Relaxed structures from a DFT study of interstitial C near the interface of nitrided SiO2 on the polar faces of 4H-SiC

They can include metastable forms and reference structures, such as a clean host or a free molecule. Learned potentials proposed many of the starting structures, and made any amorphous part.

A periodic cell (C84H3N13O62Si122, charge +2), relaxed in r2SCAN:
284
Lattice="11.0972 0 0 -0.4268 11.089 0 -0.4669 -0.38 26.8402" pbc="T T T"
C 7.977 0.703 0.532
C 2.019 2.056 0.708
C 6.333 6.508 0.738
C 3.277 7.282 0.682
C 0.202 7.945 0.67
C 10.125 2.941 0.782
N 4.998 1.374 0.921
C 1.214 5.05 0.85
N 8.366 8.785 0.874
N 5.393 9.564 0.851
N 2.441 10.247 0.938
N 10.535 10.968 0.889
N 7.088 3.604 0.97
N 4.186 4.279 0.97
N 9.244 5.819 0.998
Si 7.089 10.009 1.216
Si 1.57 0.324 1.336
Si 9.721 1.142 1.275
Si 6.675 1.899 1.335
Si 3.749 2.584 1.347
Si 5.018 7.848 1.253
Si 1.988 8.547 1.31
Si 10.038 9.287 1.26
Si 4.13 10.756 1.341
Si 0.758 3.327 1.409
Si 8.772 4.13 1.411
Si 5.834 4.772 1.42
Si 2.94 5.51 1.411
Si -0.159 6.239 1.432
Si 8.038 7.07 1.37
C 1.571 0.377 3.24
C 9.679 1.144 3.188
C 6.704 1.855 3.237
C 4.985 7.769 3.187
C 1.988 8.492 3.22
C 10.113 9.235 3.204
C 7.107 10.026 3.158
C 4.131 10.73 3.24
C 3.706 2.587 3.255
C 0.741 3.33 3.288
C 8.827 4.085 3.292
C 5.846 4.822 3.295
C 2.877 5.559 3.289
C -0.116 6.274 3.292
C 7.963 7.048 3.254
Si 9.677 7.501 3.83
Si 6.688 8.294 3.83
Si 3.706 9.003 3.847
Si 0.73 9.74 3.832
Si 8.805 10.51 3.768
Si 6.261 0.142 3.857
Si 3.281 0.868 3.877
Si 0.294 1.604 3.865
Si 8.4 2.353 3.875
Si 5.419 3.084 3.886
Si 2.449 3.825 3.902
Si 10.543 4.554 3.908
Si 7.546 5.317 3.9
Si 4.578 6.059 3.891
Si 1.588 6.78 3.889
C 9.666 7.481 5.73
C 8.782 10.518 5.682
C 6.257 0.141 5.771
C 3.278 0.868 5.784
C 0.295 1.607 5.772
C 8.412 2.349 5.786
C 5.429 3.085 5.785
C 2.447 3.831 5.796
C 10.549 4.57 5.803
C 7.547 5.309 5.791
C 4.577 6.059 5.79
C 1.586 6.787 5.794
C 6.688 8.28 5.757
C 3.701 9.003 5.771
C 0.709 9.731 5.767
Si 10.046 9.243 6.059
Si 1.572 0.38 6.385
Si 9.694 1.117 6.379
Si 6.705 1.858 6.411
Si 3.727 2.597 6.403
Si 0.738 3.336 6.401
Si 8.833 4.084 6.4
Si 5.844 4.813 6.411
Si 2.879 5.556 6.41
Si -0.118 6.299 6.398
Si 7.951 7.026 6.384
Si 4.987 7.778 6.406
Si 2.006 8.5 6.41
Si 7.091 10.002 6.373
Si 4.128 10.73 6.404
C 9.648 9.136 7.897
C 1.635 0.4 8.283
C 9.708 1.092 8.285
C 6.722 1.861 8.31
C 3.757 2.61 8.29
C 0.744 3.336 8.293
C 8.836 4.096 8.283
C 5.85 4.806 8.309
C 2.888 5.559 8.3
C -0.12 6.325 8.299
C 7.957 6.995 8.298
C 5.013 7.774 8.31
C 2.075 8.508 8.328
C 7.071 10.02 8.29
C 4.136 10.739 8.312
C -0.489 9.389 8.683
Si 2.077 2.119 8.906
Si 10.097 2.859 8.882
Si 7.14 3.591 8.949
Si 1.181 5.078 8.905
Si 7.99 0.636 8.961
Si 5.013 1.372 8.953
Si 4.155 4.324 8.962
Si 9.279 5.801 8.96
Si 6.25 6.51 8.959
Si 3.341 7.258 8.973
Si 8.148 8.698 8.978
Si 5.379 9.503 8.962
Si 2.458 10.248 8.985
Si -0.002 0.14 9.083
Si 0.525 7.87 9.107
C 10.096 2.843 10.733
C 5.005 1.37 10.849
C 2.062 2.077 10.768
C 7.15 3.601 10.843
C 1.178 5.107 10.769
C 8.424 8.782 10.821
C -0.086 -0.053 10.924
C 8.002 0.638 10.852
C 4.16 4.332 10.869
C 9.288 5.805 10.857
C 6.287 6.545 10.851
C 3.3 7.271 10.88
C 0.319 7.993 10.946
C 5.422 9.488 10.86
C 2.433 10.235 10.893
Si 0.745 3.337 11.186
Si 9.703 1.174 11.5
Si 6.708 1.881 11.471
Si 3.724 2.608 11.493
Si 8.872 4.067 11.471
Si 5.876 4.821 11.507
Si 2.861 5.54 11.521
Si 8 7.039 11.467
Si 5.003 7.753 11.526
Si 10.136 9.286 11.508
Si 7.122 10.013 11.487
Si 4.156 10.736 11.497
Si 1.63 0.416 11.572
Si -0.108 6.247 11.557
Si 2.031 8.502 11.551
C 0.743 3.332 12.909
C 6.697 1.891 13.334
C 8.011 7.066 13.319
C 9.734 1.182 13.378
C 3.702 2.616 13.395
C 8.912 4.055 13.385
C 5.917 4.837 13.412
C 2.838 5.508 13.449
C 4.984 7.728 13.439
C 1.99 8.491 13.412
C 10.124 9.317 13.402
C 7.124 10.013 13.363
C 4.153 10.718 13.38
C 1.611 0.424 13.533
C -0.115 6.249 13.485
Si 0.373 1.846 13.944
Si 2.227 3.74 13.923
Si 6.269 0.169 13.983
Si 3.355 0.896 14.049
Si 8.411 2.369 13.972
Si 5.436 3.135 14.026
Si -0.363 4.383 13.952
Si 7.672 5.337 13.955
Si 9.688 7.588 13.994
Si 6.712 8.268 14.004
Si 3.705 8.991 13.975
Si 8.813 10.56 13.982
Si 4.565 5.966 14.086
Si 1.585 6.735 14.127
Si 0.735 9.747 14.111
C 0.752 3.302 15.233
H 6.726 8.264 15.482
O 8.399 2.198 15.604
O 7.961 5.469 15.56
O 3.504 8.953 15.591
O 8.563 10.744 15.608
N 6.316 0.416 15.718
O 3.657 0.977 15.665
O 4.561 5.683 15.717
N 9.507 7.793 15.693
N 5.393 3.112 15.776
N 0.747 9.432 15.844
N 1.652 6.803 15.89
Si 7.935 0.759 16.24
Si 5.075 1.475 16.335
H 0.742 3.274 16.321
Si 2.15 8.445 16.338
Si 8.996 6.333 16.465
O 10.372 5.457 16.699
Si -0.617 8.789 16.734
Si 5.023 4.504 16.767
Si 0.623 6.26 17.207
O 6.14 5.183 17.729
O 0.038 7.69 17.742
O 7.922 0.87 17.811
O 3.919 3.936 17.846
O 8.234 6.785 17.781
O 9.761 9.705 17.848
O 4.924 1.531 17.944
O 2.605 8.423 17.858
O 1.17 5.655 18.622
Si 6.883 6.359 18.555
O 5.961 7.682 18.709
O 0.294 0.654 18.845
Si 4.003 2.603 18.786
O 2.527 1.992 18.992
Si 10.018 10.48 19.245
Si 7.626 0.388 19.322
Si 2.478 8.857 19.401
O 6.034 10.343 19.356
O 2.085 10.424 19.396
Si 1.732 0.743 19.597
O 9.013 -0.235 19.822
Si 5.543 8.837 19.772
O 7.444 5.809 19.955
Si 0.693 6.37 20.047
O 3.955 8.775 20.032
O 10.152 6.214 20.128
O 1.437 7.832 20.116
O 7.415 1.742 20.171
O 4.642 2.84 20.237
O -0.367 9.801 20.57
Si 8.815 5.526 20.772
O 8.935 3.9 20.898
O 1.42 0.859 21.197
O 6.242 8.436 21.166
Si 7.928 2.716 21.374
O 1.209 5.632 21.396
Si 5.134 2.624 21.759
Si 0.214 10.661 21.843
O 6.556 3.381 21.947
O 5.423 1.072 22.152
O 8.581 6.164 22.23
O 7.581 10.436 22.175
O 8.67 1.838 22.522
Si 6.602 9.208 22.522
O 10.528 0.022 22.791
O 3.981 3.122 22.762
O 1.266 9.886 22.806
Si 8.976 0.324 23.008
Si 1.302 5.776 22.997
O 5.296 9.805 23.259
O 2.362 6.915 23.44
Si 5.266 0.236 23.527
Si 7.725 6.625 23.496
O 7.335 8.179 23.487
O 1.823 4.372 23.576
O 6.39 5.718 23.656
O -0.094 6.139 23.721
O 3.709 0.223 23.883
Si 3.183 3.661 24.044
Si 2.033 10.346 24.162
O 8.627 0.015 24.581
O 4.59 7.319 24.734
O 6.127 0.872 24.772
O 4.197 4.679 24.792
Si 5.295 5.858 24.82
O 8.628 6.528 24.818
Si 2.99 7.52 24.788
O 2.566 9.051 24.95
O 1.499 0.119 25.134
O 2.651 2.53 25.08
Si 10.125 6.053 25.071
O -0.06 2.153 25.199
O 8.256 2.38 25.346
Si 7.59 0.875 25.489
O 9.991 4.473 25.457
Si 1.419 1.647 25.661
Si 9.73 2.915 25.794
O 2.506 6.69 26.114
O -0.288 7.143 26.108
O 6.14 5.839 26.2
H 0.797 4.669 26.6

A periodic cell (C84H3N13O62Si122, net moment 2 μB), relaxed in r2SCAN:
284
Lattice="11.0972 0 0 -0.4268 11.089 0 -0.4669 -0.38 26.8402" pbc="T T T"
C 7.975 0.688 0.54
C 2.016 2.045 0.708
C 3.277 7.273 0.686
C 0.198 7.933 0.677
C 10.119 2.926 0.791
C 6.331 6.5 0.75
N 4.996 1.361 0.914
C 1.205 5.042 0.851
N 8.363 8.769 0.879
N 5.396 9.549 0.858
N 2.439 10.234 0.932
N 10.532 10.956 0.889
N 7.084 3.591 0.965
N 4.186 4.266 0.96
N 9.235 5.807 0.996
Si 7.094 9.991 1.248
Si 9.718 1.12 1.302
Si 6.67 1.887 1.346
Si 5.019 7.836 1.272
Si 1.983 8.535 1.322
Si 10.034 9.273 1.287
Si 1.566 0.309 1.35
Si 3.749 2.572 1.353
Si 0.754 3.317 1.418
Si 8.764 4.12 1.426
Si 5.832 4.76 1.43
Si 2.937 5.495 1.412
Si 8.037 7.06 1.4
Si 4.13 10.742 1.351
Si -0.173 6.232 1.452
C 1.567 0.362 3.238
C 9.671 1.117 3.206
C 6.699 1.841 3.238
C 3.705 2.573 3.249
C 4.986 7.754 3.188
C 1.981 8.476 3.216
C 10.112 9.222 3.2
C 7.119 10.011 3.179
C 4.133 10.716 3.237
C 0.735 3.317 3.283
C 8.818 4.07 3.294
C 5.846 4.811 3.298
C 2.876 5.539 3.276
C -0.137 6.266 3.299
C 7.97 7.04 3.276
Si 3.703 8.987 3.845
Si 8.826 10.47 3.842
Si 6.269 0.124 3.868
Si 3.278 0.852 3.878
Si 0.286 1.589 3.873
Si 8.396 2.335 3.887
Si 5.416 3.072 3.897
Si 2.445 3.807 3.904
Si 10.534 4.541 3.913
Si 7.546 5.312 3.919
Si 4.573 6.045 3.898
Si 1.577 6.752 3.875
Si 9.68 7.522 3.898
Si 6.689 8.281 3.856
Si 0.708 9.721 3.856
C 1.569 6.736 5.747
C 3.701 8.982 5.748
C 0.715 9.716 5.75
C 6.272 0.123 5.769
C 3.282 0.855 5.771
C 0.284 1.592 5.762
C 8.402 2.332 5.783
C 5.422 3.076 5.79
C 2.439 3.805 5.789
C 10.534 4.545 5.791
C 7.547 5.309 5.802
C 4.569 6.046 5.79
C 9.679 7.521 5.789
C 6.684 8.268 5.769
C 8.825 10.464 5.755
Si 1.986 8.449 6.34
Si 1.566 0.36 6.368
Si 9.681 1.093 6.398
Si 6.698 1.843 6.416
Si 3.718 2.576 6.412
Si 0.724 3.315 6.402
Si 8.821 4.065 6.404
Si 5.841 4.809 6.421
Si 2.862 5.533 6.4
Si -0.141 6.276 6.394
Si 7.969 7.037 6.416
Si 4.982 7.771 6.412
Si 10.11 9.245 6.407
Si 7.117 9.985 6.409
Si 4.14 10.714 6.382
C 1.579 0.355 8.246
C 1.972 8.402 8.185
C 9.69 1.09 8.286
C 6.698 1.848 8.311
C 3.726 2.582 8.301
C 0.726 3.315 8.286
C 8.816 4.073 8.279
C 5.839 4.813 8.314
C 2.866 5.527 8.283
C -0.152 6.278 8.273
C 7.972 7.04 8.313
C 4.979 7.773 8.314
C 10.114 9.255 8.312
C 7.11 9.988 8.312
C 4.132 10.716 8.278
Si 2.399 10.124 8.722
Si 7.984 0.623 8.944
Si 2.026 2.062 8.901
Si 10.087 2.828 8.873
Si 7.123 3.584 8.94
Si 1.15 5.075 8.887
Si 9.252 5.79 8.929
Si 6.262 6.544 8.947
Si 3.272 7.245 8.927
Si 0.275 7.99 8.922
Si 8.403 8.772 8.946
Si -0.097 -0.112 8.954
Si 4.99 1.349 8.95
Si 4.137 4.307 8.95
Si 5.392 9.498 8.962
C 2.282 9.753 10.454
C 10.078 2.848 10.729
C 2.021 2.156 10.768
C 7.145 3.623 10.841
C 1.146 5.123 10.757
C 9.244 5.796 10.834
C 6.267 6.565 10.844
C 0.209 7.959 10.848
C 8.413 8.797 10.845
C -0.078 -0.072 10.882
C 7.993 0.646 10.85
C 5.054 1.432 10.855
C 4.154 4.317 10.864
C 3.289 7.185 10.85
C 5.387 9.518 10.884
Si 0.707 3.381 11.18
Si 7.982 7.062 11.443
C 2.537 10.744 11.364
Si 9.708 1.16 11.461
Si 6.737 1.916 11.47
Si 3.712 2.613 11.484
Si 8.856 4.077 11.451
Si 5.862 4.839 11.486
Si 2.845 5.5 11.495
Si -0.165 6.258 11.493
Si 4.964 7.761 11.501
Si 1.926 8.298 11.457
Si 10.129 9.292 11.489
Si 7.123 10.014 11.483
Si 4.295 10.867 11.635
Si 1.502 0.611 11.7
C 0.719 3.35 12.914
C 7.997 7.08 13.311
C 1.971 8.515 13.345
C 9.724 1.203 13.365
C 6.701 1.911 13.351
C 3.688 2.628 13.407
C 8.899 4.081 13.375
C 5.9 4.854 13.403
C 2.821 5.517 13.437
C 4.966 7.74 13.42
C 10.12 9.335 13.4
C 7.127 10.031 13.38
C -0.137 6.279 13.45
C 4.208 10.758 13.501
C 1.552 0.497 13.66
Si 2.204 3.764 13.92
Si -0.382 4.427 13.929
Si 7.656 5.357 13.938
Si 3.693 9.007 13.938
Si 6.309 0.193 14.046
Si 0.327 1.9 14.004
Si 8.416 2.395 13.96
Si 5.43 3.153 14.017
Si 9.674 7.609 13.97
Si 6.697 8.281 13.986
Si 8.821 10.581 13.973
Si 3.347 0.923 14.103
Si 4.547 5.984 14.065
Si 1.563 6.751 14.089
Si 0.717 9.773 14.093
C 0.715 3.383 15.243
H 6.696 8.26 15.468
O 8.438 2.24 15.605
O 7.936 5.484 15.556
O 3.474 8.934 15.558
O 8.598 10.778 15.614
O 3.677 1.018 15.723
O 4.545 5.708 15.709
N 9.5 7.802 15.684
N 6.367 0.463 15.778
N 5.401 3.143 15.779
N 0.742 9.431 15.837
N 1.624 6.801 15.87
Si 7.992 0.806 16.252
H 0.702 3.379 16.332
Si 2.131 8.437 16.313
Si 5.11 1.513 16.356
Si 8.976 6.349 16.446
O 10.34 5.467 16.72
Si -0.621 8.794 16.717
Si 5.011 4.531 16.751
Si 0.603 6.267 17.188
O 6.122 5.204 17.73
O 0.034 7.7 17.739
O 8.011 0.916 17.83
O 3.913 3.962 17.848
O 8.225 6.806 17.772
O 2.606 8.42 17.836
O 9.765 9.709 17.848
O 4.969 1.579 17.972
Si 6.878 6.375 18.541
O 1.158 5.663 18.611
O 5.96 7.702 18.697
O 0.298 0.667 18.845
Si 4.016 2.634 18.788
O 2.546 2 18.996
Si 10.027 10.484 19.238
Si 7.657 0.407 19.315
O 6.058 10.366 19.328
Si 2.484 8.863 19.37
O 2.086 10.43 19.375
Si 1.741 0.751 19.586
Si 5.553 8.866 19.748
O 9.029 -0.234 19.841
O 7.44 5.822 19.944
Si 0.69 6.384 20.031
O 3.964 8.806 20.007
O 10.147 6.233 20.125
O 1.453 7.838 20.104
O 7.426 1.749 20.18
O 4.639 2.878 20.25
O -0.351 9.804 20.562
Si 8.809 5.541 20.763
O 8.934 3.914 20.895
O 6.251 8.463 21.142
O 1.431 0.863 21.187
Si 7.937 2.724 21.38
O 1.196 5.648 21.389
Si 5.138 2.634 21.764
Si 0.222 10.666 21.835
O 6.564 3.387 21.954
O 5.427 1.079 22.145
O 8.569 6.174 22.22
O 7.578 10.451 22.183
O 8.686 1.848 22.523
Si 6.6 9.217 22.512
O 10.531 0.022 22.777
O 3.99 3.12 22.775
O 1.274 9.893 22.796
Si 8.982 0.331 23.017
Si 1.291 5.78 22.993
O 5.284 9.806 23.233
O 2.341 6.924 23.438
Si 5.271 0.239 23.522
Si 7.719 6.625 23.496
O 7.325 8.179 23.472
O 1.829 4.374 23.551
O 6.387 5.716 23.657
O -0.107 6.12 23.721
O 3.713 0.234 23.871
Si 3.179 3.663 24.05
Si 2.038 10.355 24.157
O 8.637 0.01 24.584
O 4.585 7.318 24.699
O 6.142 0.856 24.762
O 4.193 4.684 24.79
Si 5.293 5.862 24.828
O 8.628 6.531 24.809
Si 2.987 7.522 24.786
O 2.577 9.059 24.933
O 1.496 0.125 25.116
O 2.636 2.533 25.073
Si 10.118 6.042 25.083
O -0.066 2.15 25.199
O 8.254 2.364 25.346
O 9.971 4.459 25.448
Si 7.596 0.857 25.511
Si 1.411 1.645 25.674
Si 9.722 2.903 25.813
O 2.514 6.693 26.108
O -0.293 7.133 26.107
O 6.134 5.855 26.201
H 0.782 4.666 26.601

A periodic cell (C84H3N13O62Si122, charge -2), relaxed in r2SCAN:
284
Lattice="11.0972 0 0 -0.4268 11.089 0 -0.4669 -0.38 26.8402" pbc="T T T"
C 7.981 0.707 0.529
C 2.023 2.068 0.697
C 6.339 6.522 0.747
C 3.286 7.293 0.678
C 0.206 7.955 0.671
C 10.126 2.946 0.783
C 1.213 5.067 0.837
N 5.406 9.568 0.839
N 5.005 1.387 0.894
N 4.198 4.291 0.943
N 8.372 8.787 0.862
N 2.447 10.257 0.91
N 10.538 10.976 0.872
N 7.094 3.617 0.952
N 9.244 5.829 0.982
Si 7.103 10.006 1.244
Si 1.573 0.33 1.343
Si 9.724 1.139 1.299
Si 6.678 1.913 1.341
Si 3.76 2.598 1.348
Si 5.028 7.856 1.272
Si 1.993 8.557 1.315
Si 10.04 9.293 1.284
Si 4.139 10.764 1.34
Si 0.762 3.344 1.413
Si 8.773 4.143 1.428
Si 5.842 4.783 1.431
Si 2.947 5.516 1.408
Si 8.047 7.081 1.401
Si -0.165 6.255 1.451
C 1.574 0.389 3.216
C 9.676 1.138 3.191
C 6.71 1.867 3.221
C 3.715 2.601 3.233
C 4.998 7.773 3.175
C 1.991 8.497 3.197
C 10.119 9.243 3.185
C 7.133 10.03 3.162
C 4.147 10.741 3.213
C 0.745 3.347 3.269
C 8.829 4.094 3.289
C 5.856 4.833 3.292
C 2.888 5.56 3.263
C -0.13 6.289 3.288
C 7.981 7.061 3.27
Si 3.717 9.01 3.833
Si 0.715 9.745 3.844
Si 8.838 10.491 3.844
Si 6.287 0.147 3.853
Si 3.29 0.878 3.861
Si 0.29 1.619 3.859
Si 8.406 2.358 3.889
Si 5.425 3.094 3.897
Si 2.454 3.831 3.906
Si 10.545 4.569 3.921
Si 7.556 5.334 3.926
Si 4.581 6.068 3.902
Si 1.586 6.77 3.868
Si 9.692 7.545 3.905
Si 6.7 8.303 3.859
C 6.301 0.148 5.732
C 3.297 0.884 5.735
C 0.282 1.629 5.726
C 1.578 6.748 5.721
C 3.72 9.007 5.713
C 0.724 9.744 5.716
C 8.841 10.484 5.747
C 8.413 2.356 5.777
C 5.433 3.098 5.782
C 2.449 3.832 5.786
C 10.545 4.577 5.795
C 7.557 5.332 5.802
C 4.577 6.069 5.786
C 9.693 7.545 5.788
C 6.696 8.289 5.763
Si 1.568 0.402 6.325
Si 1.997 8.466 6.305
Si 4.168 10.745 6.344
Si 9.696 1.114 6.402
Si 6.71 1.861 6.417
Si 3.726 2.596 6.413
Si 0.733 3.339 6.41
Si 8.835 4.088 6.415
Si 5.849 4.831 6.43
Si 2.87 5.564 6.42
Si -0.122 6.311 6.422
Si 7.982 7.06 6.428
Si 4.986 7.797 6.419
Si 10.134 9.267 6.421
Si 7.132 10.006 6.411
C 1.991 8.419 8.102
C 1.581 0.417 8.155
C 4.175 10.758 8.195
C 9.712 1.101 8.283
C 6.711 1.864 8.307
C 3.736 2.605 8.294
C 0.736 3.342 8.288
C 8.828 4.094 8.284
C 5.845 4.831 8.315
C 2.876 5.567 8.299
C -0.126 6.327 8.298
C 7.983 7.058 8.317
C 4.986 7.796 8.312
C 10.136 9.276 8.316
C 7.12 10.002 8.307
Si 2.423 10.183 8.608
Si 8 0.631 8.941
Si 4.991 1.35 8.937
Si 2.034 2.065 8.886
Si 10.099 2.837 8.875
Si 7.129 3.595 8.942
Si 1.16 5.104 8.905
Si 9.279 5.817 8.941
Si -0.04 -0.113 8.966
Si 4.134 4.33 8.957
Si 6.265 6.565 8.953
Si 3.259 7.33 8.961
Si 0.354 8.081 8.984
Si 8.422 8.791 8.952
Si 5.377 9.521 8.962
C 2.188 9.745 10.201
C 10.083 2.836 10.73
C 7.991 0.636 10.847
C 5.001 1.355 10.849
C 2.029 2.061 10.763
C 7.131 3.596 10.841
C 1.154 5.096 10.776
C 9.254 5.79 10.844
C 6.267 6.556 10.849
C -0.085 -0.086 10.889
C 4.141 4.308 10.871
C 3.274 7.232 10.891
C 0.238 7.97 10.918
C 8.409 8.792 10.852
C 5.382 9.509 10.881
Si 0.73 3.329 11.181
Si 8.856 4.062 11.443
Si 7.986 7.054 11.445
Si 9.714 1.142 11.46
Si 6.698 1.87 11.458
Si 3.697 2.574 11.476
Si 5.853 4.826 11.481
Si 2.842 5.528 11.512
Si -0.142 6.263 11.519
Si 4.952 7.759 11.505
Si 1.972 8.502 11.496
Si 10.138 9.275 11.505
Si 7.107 10.005 11.478
C 2.439 10.352 11.495
Si 4.169 10.764 11.643
Si 1.562 0.456 11.702
C 0.724 3.311 12.916
C 6.686 1.885 13.346
C 7.996 7.062 13.32
C 9.716 1.181 13.367
C 3.683 2.599 13.41
C 8.892 4.056 13.37
C 5.896 4.834 13.404
C 4.963 7.725 13.434
C 10.12 9.312 13.431
C 7.123 10.015 13.384
C 2.817 5.485 13.461
C -0.142 6.236 13.481
C 1.952 8.421 13.478
C 4.191 10.726 13.533
C 1.548 0.458 13.697
Si 8.406 2.37 13.944
Si 2.203 3.733 13.92
Si -0.384 4.39 13.922
Si 7.652 5.334 13.932
Si 6.287 0.165 14.036
Si 0.334 1.858 14.003
Si 5.418 3.13 14.003
Si 9.679 7.58 13.977
Si 6.693 8.265 13.986
Si 3.67 8.97 13.983
Si 8.82 10.559 13.975
Si 3.335 0.891 14.108
Si 4.543 5.97 14.059
Si 1.555 6.704 14.134
Si 0.728 9.726 14.135
C 0.702 3.349 15.243
H 6.709 8.247 15.471
O 8.422 2.229 15.597
O 7.927 5.45 15.56
O 3.51 8.878 15.628
O 8.593 10.763 15.624
O 3.666 1.01 15.741
O 4.56 5.702 15.716
N 9.511 7.755 15.705
N 6.362 0.444 15.782
N 5.399 3.126 15.778
N 1.611 6.724 15.932
N 0.746 9.387 15.902
Si 7.983 0.793 16.235
Si 5.106 1.494 16.345
H 0.684 3.349 16.333
Si 2.137 8.37 16.321
Si 8.967 6.309 16.451
Si 5.003 4.511 16.736
Si -0.616 8.738 16.747
O 10.311 5.414 16.782
Si 0.582 6.214 17.225
O 8.011 0.909 17.823
O 3.894 3.945 17.836
O 6.098 5.169 17.758
O 8.202 6.775 17.775
O 0.002 7.642 17.797
O 2.589 8.347 17.866
O 9.743 9.657 17.873
O 4.975 1.567 17.973
Si 6.856 6.355 18.537
O 1.14 5.617 18.659
O 5.939 7.684 18.703
O 0.281 0.64 18.84
Si 4.005 2.616 18.764
O 2.538 1.971 18.979
Si 10.008 10.46 19.236
Si 7.647 0.4 19.296
O 6.05 10.354 19.326
Si 2.47 8.831 19.375
O 2.065 10.399 19.371
Si 1.731 0.725 19.564
Si 5.538 8.856 19.743
O 9.017 -0.233 19.846
O 7.414 5.826 19.959
Si 0.671 6.374 20.044
O 3.952 8.804 20.023
O 10.126 6.237 20.148
O 1.445 7.822 20.145
O 7.405 1.739 20.171
O 4.61 2.869 20.238
O -0.373 9.794 20.573
Si 8.788 5.539 20.762
O 8.914 3.909 20.884
O 6.242 8.46 21.141
O 1.426 0.854 21.17
Si 7.915 2.72 21.363
O 1.171 5.629 21.404
Si 5.116 2.636 21.747
Si 0.212 10.668 21.828
O 6.543 3.387 21.936
O 5.411 1.084 22.139
O 8.559 6.158 22.229
O 7.578 10.445 22.18
O 8.663 1.848 22.512
Si 6.594 9.217 22.506
O 10.525 0.043 22.77
O 3.972 3.133 22.76
O 1.262 9.901 22.797
Si 8.973 0.337 23.011
Si 1.275 5.787 23
O 5.283 9.815 23.23
O 2.327 6.935 23.43
Si 5.269 0.247 23.519
Si 7.713 6.623 23.499
O 7.317 8.177 23.465
O 1.818 4.387 23.571
O 6.384 5.712 23.655
O -0.12 6.137 23.723
O 3.71 0.239 23.865
Si 3.174 3.671 24.046
Si 2.031 10.366 24.154
O 8.632 0.015 24.577
O 6.146 0.87 24.748
O 4.58 7.324 24.658
O 4.193 4.688 24.779
Si 5.288 5.871 24.823
O 8.619 6.544 24.813
Si 2.985 7.531 24.774
O 2.577 9.068 24.919
O 1.491 0.139 25.106
O 2.641 2.531 25.057
Si 10.111 6.056 25.091
O -0.062 2.167 25.188
O 8.262 2.372 25.331
O 9.967 4.47 25.433
Si 7.598 0.868 25.512
Si 1.411 1.659 25.675
Si 9.725 2.915 25.813
O 2.528 6.703 26.096
O -0.292 7.154 26.096
O 6.127 5.882 26.191
H 0.792 4.694 26.587
